{"compound": "gas-phase reaction Hf(NH2)2(NMe2)2 → Hf(NH2)(NMe2)2 + NH2", "method": "a collision-limit estimate on ωB97M-V//PBE0-D3(BJ)", "remark": "not checked against measurements", "log10 of an upper bound on the high-pressure rate constant in s⁻¹ (200 °C)": -31.2, "log10 of an upper bound on the high-pressure rate constant in s⁻¹ (300 °C)": -22.6, "log10 of an upper bound on the high-pressure rate constant in s⁻¹ (400 °C)": -16.7}
{"compound": "β-Si3N4(0001) with 6.0 NH2 and 6.0 NH per nm²", "system": "surface N atom (bonded to H and Si, and to Si of the adsorbate; donating an H bond to N; level with the adsorbate-free surface's top heavy atom) beside the adsorbed product of the step N-H* + SiMe2(NMe2)2 → N-SiMe2(NMe2)* + HNMe2, coverage 0.67 per nm²", "method": "r2SCAN+rVV10", "remark": "the product may have lower forms", "bond length N-H [Å]": 1.02, "bond length N-Si [Å]": 1.72, "bond length N-Si (to the adsorbate) [Å]": 1.72, "hydrogen-bond length from H to its acceptor (donated to N) [Å]": 1.98}
{"compound": "bare (100) face of Si₀.₅Ge₀.₅ reconstructed into a p(2×2) pattern of tilted dimers", "system": "one impact of a neutral 50 eV Ar atom, incident at 75° from the normal, on a line that passes 1.98 Å from Ge at the top and 1.95 Å from Si 0.9 Å below the top, slab at 0 K, depths below the host's highest atom, negative above it", "method": "r2SCAN molecular dynamics", "remark": "one trajectory, not a mean", "depth of the projectile (at 26.3 fs) [Å]": -1.75, "depth of the projectile (at 30.6 fs) [Å]": -1.67, "depth of the projectile (at 50.2 fs) [Å]": -1.44, "depth of the projectile (at 69.2 fs) [Å]": -1.63, "depth of the projectile (at 94.7 fs) [Å]": -2.13, "depth of the projectile (at 116 fs) [Å]": -2.73}
{"compound": "In-Ga-Zn oxide (amorphous, 2:1:1 metal atomic ratio)", "system": "Zn atom (neighbours O at 1.97, 2.01, 2.03 and 2.49 Å; H at 1.66 Å; nearest metal Zn at 3.04 Å; 1.66 Å from the defect) at an O vacancy holding two H (charge 0; as two H on metals; the missing O was bonded to 1 In, 1 Ga and 2 Zn; nearest metals In at 1.9 Å, Ga at 2.0 Å, Zn at 2.1 Å, Zn at 2.2 Å and Zn at 3.6 Å)", "method": "LAK on r2SCAN geometries", "remark": "such values missed their lab check; a learned potential made the glass; the sign means little, as η is near 1", "quadrupole coupling C_Q of ⁶⁷Zn [MHz]": -18.3, "field-gradient asymmetry η": 0.93}
{"compound": "the reaction Si3H8* + Cl* → SiH3SiH2SiH2* + HCl* on Si-terminated C54-TiSi2(111)", "method": "RPBE//rev-vdW-DF2", "activation barrier from the separately adsorbed reactants [eV]": 1.12}
{"compound": "melt-quenched W₂C interlayer about 10 Å thick between bcc Mo(110) electrodes", "system": "ground state among 3 small samples only, first-named layer at the bottom, close-packed rows parallel across the stack", "method": "LAK + Landauer transport", "remark": "the same calculation in r2SCAN missed its lab check on sharp joins of pure metals; a learned potential made the glass; the film has reacted with the leads", "specific resistance [fΩ m²]": 2.74, "mean electron reflection probability [%]": 75.4, "Landauer conductance per area [×10¹⁵ S/m²]": 0.2749}
{"compound": "hafnium silicate", "space_group": "I4₁/amd", "system": "interstitial La diffusion, path: the lowest for long-range travel along one line, charge +3", "method": "PBEsol", "remark": "not checked against measurements", "migration barrier [eV]": 1.55, "migration volume (positive if pressure raises the barrier) [Å³]": 4.5, "slope of the migration barrier with tensile biaxial strain in the (001) plane [meV/%]": -450, "slope of the migration barrier with tensile strain under uniaxial stress along [100] (minimum over orientations) [meV/%]": -263, "slope of the migration barrier with tensile strain under uniaxial stress along [100] (maximum over orientations) [meV/%]": -160}
{"compound": "the gas-phase dissociative electron attachment e⁻ + PHEt → PEt + H⁻", "method": "r2SCAN-D4//ωB97X-D3(BJ)", "remark": "not checked against measurements", "thermochemical threshold energy at 0 K [eV]": 2.49}
{"compound": "gas-phase dissociative ionization e⁻ + Hf(NMe2)3(OiPr) → Hf(NMe2)2(OiPr)⁺ + NMe2 + 2 e⁻", "method": "PBE0-D3(BJ)//ωB97X-D3(BJ)", "remark": "not checked against measurements", "thermochemical threshold energy at 0 K [eV]": 9.30}
{"compound": "gas-phase ligand exchange ScCp2Cl + BH3 → ScHCp2 + BH2Cl", "method": "collision-limit rate theory on PW6B95-D3(BJ)//ωB97X-D3(BJ)", "remark": "not checked against measurements; no saddle was found, and the real rate may be far lower", "log10 of an upper bound on the rate constant in cm³ molecule⁻¹ s⁻¹ (100 °C, high-pressure limit)": -25.2, "log10 of an upper bound on the rate constant in cm³ molecule⁻¹ s⁻¹ (200 °C, high-pressure limit)": -21.7, "log10 of an upper bound on the rate constant in cm³ molecule⁻¹ s⁻¹ (300 °C, high-pressure limit)": -19.4, "log10 of an upper bound on the rate constant in cm³ molecule⁻¹ s⁻¹ (400 °C, high-pressure limit)": -17.7}
{"compound": "free-standing (110) film of 16 cation layers cut from zinc blende (F-43m) GaN", "system": "indices based on a 4.5 × 4.5 × 4.5 Å unit cell, bare surfaces", "method": "r2SCAN+rVV10", "remark": "not checked against measurements; the k-mesh can miss a band edge", "electron affinity (from the bulk band edge, mean of both faces) [eV]": 4.04}
{"compound": "α-quartz SiO2", "space_group": "P3221", "system": "C on O's site next to C on O's site, charge -1, spin 1/2, about C1 symmetry, nucleus: C with 1 C at 1.48 Å and 2 Si at 1.80 to 1.82 Å, part of the defect, 1.48 Å from the atom with the most spin", "method": "PBEsol on HSE06 geometries", "isotropic ¹³C hyperfine coupling a [MHz]": 13.9, "axial ¹³C hyperfine coupling b (A∥ = a + 2b) [MHz]": 30.6, "net spin on the atom (in its Voronoi cell) [electrons]": 0.350}
{"compound": "scandium palladium germanide (ScPdGe)", "space_group": "P-62m", "system": "structure optimized with r2SCAN", "method": "r2SCAN", "mean Fermi velocity [×10⁵ m/s]": 4.17}
{"compound": "amorphous InGaZnO₄ with a low mass density of 5.24 g cm⁻³", "system": "Ga atom (bonded to 4 O; 3.91 Å from the defect) at an O vacancy holding two H (charge +2; as one H on metal and a hydroxyl; the missing O was bonded to 2 Ga and 2 Zn; nearest metals Ga at 1.8 Å, Ga at 1.9 Å, Zn at 2.6 Å, Zn at 3.4 Å and Zn at 3.6 Å)", "method": "r2SCAN", "remark": "not checked against measurements; a learned potential made the glass; includes a lasting rearrangement of the glass; without the cell's charged background, about 0.2 eV higher per unit of positive charge; with the core hole its sign may differ", "initial-state Ga 1s binding-energy shift (relative to its element's mean in the defect-free film) [eV]": 0.11, "initial-state Ga 1s binding-energy shift (relative to the same atom without the defect) [eV]": 0.04}
{"compound": "reaction SiF₃Cl(g) + e⁻ → SiF₃⁻(g) + Cl(g)", "method": "B2GP-PLYP-D3(BJ)//ωB97X-D3(BJ)", "remark": "not checked against measurements", "thermochemical threshold energy at 0 K [eV]": 2.63}
{"compound": "cubic BAs", "space_group": "F-43m", "system": "S on As's site, with the pure elements as reservoirs", "method": "rev-vdW-DF2 with HSE06 band edges", "remark": "not checked against measurements", "formation energy with Fermi level in mid gap [eV]": 0.87, "most stable charge with Fermi level in mid gap [e]": 1}
{"compound": "CuAu-I ordered InGaAs₂", "space_group": "P-4m2", "system": "H in an interstitial position (Hᵢ), In and Ga in alternate (001) planes (the real alloy is mostly random), charge +1, atom: In with 4 As at 2.61 to 2.65 Å, 4.2 Å from the defect", "method": "r2SCAN ΔSCF", "remark": "such values missed their lab check, which had only other elements; one k-point can split like atoms by about 0.3 eV", "core-level In 3d binding-energy shift (relative to the perfect crystal) [eV]": 0.25, "initial-state part of the In 3d shift (relative to the perfect crystal) [eV]": 0.25, "final-state (screening) part of the In 3d shift (relative to the perfect crystal) [eV]": 0.00}
{"compound": "silicon", "system": "Al–Au complex (Al_Si–Au_Si), total spin moment of 1 μB in the +1 charge state and 2 μB in the 0 charge state", "method": "r2SCAN", "remark": "the spin is unsure; depends on the cell's size", "mass-weighted displacement ΔQ between the charge states (+1/0) [amu^½ Å]": 0.87, "largest displacement of an atom between the charge states (+1/0) [Å]": 0.04}
{"compound": "amorphous In2O3", "system": "O atom (bonded to 3 In; 3.15 Å from the defect) at interstitial H (charge +1; as a hydroxyl; nearest metals In at 2.4 Å, In at 2.4 Å, In at 2.8 Å, In at 2.9 Å and In at 3.3 Å)", "method": "HSE06 on r2SCAN geometries", "remark": "such values missed their lab check; a learned potential made the glass", "quadrupole coupling C_Q of ¹⁷O [MHz]": 5.81}
{"compound": "SiO₂ on polar 4H-SiC surfaces", "system": "Si atom (bonded to 4 C at 1.84 to 1.87 Å; bonded to the added C; 3.5 Å into the 4H-SiC from the interface at the C face (000-1) of 4H-SiC) at interstitial C (charge +2; 5.3 Å into the 4H-SiC from the interface at the C face (000-1) of 4H-SiC) in a stack", "method": "HSE06 ΔSCF", "remark": "atoms' shifts narrowly missed their lab check; one small model of the interface; the frozen core made Si's shifts 12% too large in test molecules", "core-level Si 2p binding-energy shift (relative to the mean line inside the 4H-SiC without the defect) [eV]": 1.27}
{"compound": "monoclinic hafnium oxide", "system": "Cu atom occupying a Hf lattice site (Cu_Hf), total spin moment of 2 μB in the +1 charge state and 1 μB in the 0 charge state", "method": "HISS", "remark": "the same atoms are lower as another defect; the spin is unsure; the host also self-traps holes; such barriers missed their lab check, and real ones can be far lower", "classical capture barrier from the configuration-coordinate curves (hole capture at charge 0) [eV]": 0.02, "Marcus capture barrier (hole capture at charge 0) [eV]": 0.02}
{"compound": "CH₃CH(CH₂)CH₃ ligand loss, Al(CH₃CH(CH₂)CH₃)F₂* → AlF₂* + CH₃CH(CH₂)CH₃*, on the Al/Co-terminated (110) face of CoAl", "method": "RPBE//rev-vdW-DF2", "remark": "an earlier saddle may be higher; no saddle was found on the path", "energy of the proposed path's top above the adsorbed reactant [eV]": 0.38, "energy of the proposed path's top relative to the gas-phase reactant [eV]": -0.35}
{"compound": "tetragonal rutile tin dioxide", "system": "Ti atom occupying a Sn lattice site (Ti_Sn), charge +1, spin 1/2, about C2v symmetry, nucleus: Sn with 6 O at 2.06 to 2.09 Å, 3.73 Å from the atom with the most spin, mean of 2 alike", "method": "HSE06", "remark": "the isotropic part lacks core polarization", "principal ¹¹⁹Sn hyperfine value (smallest in size) [MHz]": 14.7, "principal ¹¹⁹Sn hyperfine value (middle in size) [MHz]": 15.9, "principal ¹¹⁹Sn hyperfine value (largest in size) [MHz]": 16.1}
{"compound": "In-Ga-Zn oxide (amorphous, 3:2:1 metal atomic ratio)", "system": "O atom (neighbours Ga at 1.92 Å (which has 5 O), In at 2.09 Å (5 O), In at 2.16 Å (6 O), In at 2.47 Å (5 O); 3.69 Å from the defect) at an O vacancy (charge +2; the missing O was bonded to 2 In and 2 Ga; nearest metals In at 2.2 Å, Ga at 2.2 Å, Ga at 2.3 Å, In at 2.4 Å and In at 3.0 Å)", "method": "r2SCAN", "remark": "not checked against measurements; a learned potential made the glass; includes a lasting rearrangement of the glass; without the cell's charged background, about 0.2 eV higher per unit of positive charge; with the core hole its sign may differ", "initial-state O 1s binding-energy shift (relative to its element's mean in the defect-free film) [eV]": -0.43, "initial-state O 1s binding-energy shift (relative to the same atom without the defect) [eV]": -0.73}
{"compound": "H-transfer step from adsorbed CHC(O)CHCO to the Ru(10-11) surface, CHC(O)CHCO* → CC(O)CHCO* + H*", "method": "rev-vdW-DF2", "C-H distance in the transition state (breaking bond) [Å]": 1.55, "magnitude of the transition state's imaginary frequency (rigid slab) [cm-1]": 834, "net Bader charge on the adsorbate in the transition state [e]": -1.58, "zero-point correction to the forward barrier [eV]": -0.14}
{"compound": "In-Ga-Zn oxide (amorphous, 1:2:1 metal atomic ratio)", "system": "O atom (of a hydroxyl; neighbours Zn at 1.99 Å (which has 4 O), Zn at 2.03 Å (4 O), Zn at 2.09 Å (4 O); H at 0.967 Å; 0.97 Å from the defect) at interstitial H (charge +1; as a hydroxyl; nearest metals Zn at 2.5 Å, Zn at 2.5 Å, Zn at 2.5 Å, Ga at 3.2 Å and Ga at 3.2 Å)", "method": "r2SCAN with half a core hole", "remark": "such values missed their lab check; a learned potential made the glass", "shift of the onset of the O K-edge absorption (relative to the same atom without the defect) [eV]": 1.89, "shift of the centroid of the O K-edge absorption (relative to the same atom without the defect) [eV]": 1.10}
{"compound": "Li3Zn2Sn4", "space_group": "P63/mmc", "system": "r2SCAN structure", "method": "LAK + Boltzmann transport with a constant mean free path", "remark": "the same calculation in r2SCAN missed its lab check", "apparent carrier density from the size of the mean Hall coefficient at 295 K [×10²² cm⁻³]": 0.511, "Hall mobility at 295 K per nm of mean free path [cm²/(V s)]": 3.83}
{"compound": "a Ga dangling bond (backed by three N) with added F near the interface of SiO2 on the polar faces of Al0.25Ga0.75N", "system": "0.5 Å into the Al0.25Ga0.75N from interface 1, the metal face, (0001), of Al0.25Ga0.75N against SiO2", "method": "HSE06", "remark": "one site in one model; the passivant doesn't stay bonded at the defect; the defect moves or rebonds away from this site", "net spin moment (charge state -1) [μB]": 1, "length of the F atom's shortest bond, to Al (charge state -1) [Å]": 1.663, "intrinsic atomic orbital (IAO) charge of the F atom (charge state -1) [e]": -0.57, "largest Hirshfeld spin of one atom, on Ga (charge state -1) [μB]": 0.52}
{"compound": "β-Ga₂O₃(010), hydroxylated, terminal OH 5.8 nm⁻², bridging OH 5.8 nm⁻²", "system": "reaction O-H* + MgCp2 → O-Mg(C5H5)* + CpH (first ligand exchange), lateral cell area of 1.37 nm²", "method": "HSE06-D3(BJ)//r2SCAN+rVV10", "remark": "not checked against measurements", "adsorption energy before reaction (negative if bound) [eV]": -1.78, "reaction energy (from the separated reactants to the separated products) [eV]": -1.38, "reaction energy (from the separated reactants to the separated products, at the best site found) [eV]": -1.96, "reaction energy (from the separated reactants to the adsorbed products, before desorption) [eV]": -2.14, "desorption energy of the gaseous product [eV]": 0.76}
{"compound": "α-Al2O3", "space_group": "R-3c", "system": "Zn on Al's site, charge +1, spin 1, about C3 symmetry, nucleus: O with 4 Al at 1.86 to 1.99 Å, 3.81 Å from the atom with the most spin, mean of 3 alike", "method": "PBEsol on HSE06 geometries", "isotropic ¹⁷O hyperfine coupling a [MHz]": -1.63, "axial ¹⁷O hyperfine coupling b (A∥ = a + 2b) [MHz]": -2.59, "quadrupole coupling eQVzz/h of ¹⁷O [MHz]": 2.24, "net spin on the atom (in its Voronoi cell) [electrons]": 0.032}
{"compound": "single Si-for-Ta substitution 3.3 Å deep in the N-terminated ε-TaN(10-11) slab", "method": "rev-vdW-DF2", "remark": "this method missed its lab check on pure metals", "substitution energy (Si taken from solid Si, Ta returned to solid Ta) [eV]": 2.60}
{"compound": "Mg-doped GaAs (F-43m, 6.9×10²⁰ cm⁻³, 3.12% of Ga sites substituted)", "system": "neutral dopants arranged periodically, fixed undoped r2SCAN cell, without spin-orbit interaction", "method": "LAK on r2SCAN geometries", "remark": "not checked against measurements", "shift of the valence band edge on doping (aligned at the host's cores) [eV]": 0.058, "spectral weight kept by the valence band edge [%]": 98, "share of the valence band edge on Mg [%]": 0.4, "shift of the conduction band edge on doping (aligned at the host's cores) [eV]": 0.060, "spectral weight kept by the conduction band edge [%]": 90, "share of the conduction band edge on Mg [%]": 0.1}